ordered BaZn3.5Cd0.5 (space group P-4m2, #115), +2% uniaxial strain along [110]; SevenNet-0 (machine-learned potential); total energy per atom referenced to zero strain: 0.459 meV/atom; applied uniaxial stress (σ > 0 for tension): 0.318 GPa